First-principles data

Mo3Al [Pm-3n, no. 223], interstitial H diffusion, tunneling neglected
functional: r2SCAN + harmonic transition-state theory
remark: not checked against measurements
log₁₀ D (D in m²/s) at 100 °C: -11.3
log₁₀ D (D in m²/s) at 400 °C: -9.3
log₁₀ D (D in m²/s) at 800 °C: -8.4
activation energy for diffusion from the Arrhenius slope at 400 °C: 0.33 eV
log₁₀[D₀/(m² s⁻¹)] at 400 °C: -6.8